Calculated properties

PBEsol predicts that a neutral Ti vacancy in TiNb2Sn (P42/mmc) (32-atom cell) (remark: doubtful: the average over energy may be far from the value at the Fermi level itself, and can even change the other way) has a density of states within about 0.4 eV of the Fermi energy of 1.165 states/eV per atom. r2SCAN gives Fe substituting for Sn in Mn2CoSn (F-43m) (12.5% Fe) (remark: doubtful: the run may have ended in a false, metastable or unconverged electronic or spin state) a density of states within about 0.4 eV of the Fermi energy of 0.468 states/eV per atom, a spin polarisation of the electronic states near the Fermi level of -25.96 %, a total spin moment ms of the cell of 75.86 μB and a maximum spin magnetic moment on a single atom of 3.973 μB. LDA gives a neutral Siᵢ center in tetragonal Pt₃IrZr₂Si₄ (P4̄m2, #115) (calculated in a cell of 40 atoms) a density of states within about 0.4 eV of the Fermi energy of 0.318 states/eV per atom. LDA gives rhombohedral NiRh₃Ca₂ (R3̄m, #166) a density of states within about 0.4 eV of the Fermi energy of 0.964 states/eV per atom.